Task: estimate the r²SCAN result for Mo on Si's site in 4H-SiC [P63mc] (4H polytype, quasi-cubic (k) Si site, neutral, 2 unpaired electrons).
Answer: Mo self-force constant along the softest principal axis 17.8 eV/Å², on-site force constant of Mo along the intermediate principal axis 24.8 eV/Å² and largest eigenvalue of the on-site force-constant matrix of Mo 24.8 eV/Å²